First-principles data

DFT (PBEsol) run on CoNiRh2 (I-4m2, no. 119) finished: lowest optical phonon frequency at Γ (imaginary shown as negative) = 177.1 cm-1
r2SCAN+rVV10 run on NiRu2Sc3 (Cmmm, no. 65) finished: E_form = -0.60 eV per atom
r2SCAN meta-GGA run on Ni5Zr (Cmmm, no. 65), +0.8% uniaxial strain along [010] finished: mean atomic volume = 12.1 Å³ per atom
r2SCAN+D3(BJ) run on beta-gallium monosulfide, +3% uniaxial strain along [11-20] finished: calculated smallest direct gap = 1.909 eV [experiment: unstrained GaS (hexagonal layered, P63/mmc): smallest direct gap 3.1 eV]